DFT results

r²SCAN+rVV10 gives Sc-doped polar orthorhombic ZrO2 (Pca2₁) with Sc on 6.25% of cation sites and charge-compensating vacancies on 1.56% of O sites ((001) growth plane, +1% biaxial strain, disorder represented by a single quasi-random Zr30Sc2O63 supercell) a mean Born effective charge of Sc of 3.95 e, a mean Born effective charge of Zr of 5.34 e and a mean Born effective charge of O of -2.67 e.